| crystal | space group | theory | position of the strongest infrared absorption line [1/cm] | band strength A of the most intense infrared absorption [km/mol per formula unit] | total integrated infrared absorption intensity per unit volume [km/mol per Å³] | fraction of the total IR intensity in the strongest line [%] | highest zone-centre vibrational wavenumber excluding the longitudinal-optical (LO) shift [1/cm] |
|---|---|---|---|---|---|---|---|
| K2Mn2VO4(AsO4) | R3 | r2SCAN+U | 730 | 3773 | 34.48 | 49 | 923 |
| orthorhombic InSCl | Pbca | r2SCAN meta-GGA | 281 | 209 | 7.19 | 34 | 364 |
| orthorhombic TaAg2NaSeS3 | Pmn21 | r2SCAN+rVV10 | 409 | 554 | 9.53 | 29 | 432 |
| tetragonal FeRb2GeO4 | I-4 | r2SCAN+U | 701 | 1437 | 31.49 | 35 | 776 |
| tetragonal TiNBr | P4/nmm | r2SCAN+rVV10 | 358 | 6649 | 110.94 | 96 | 661 |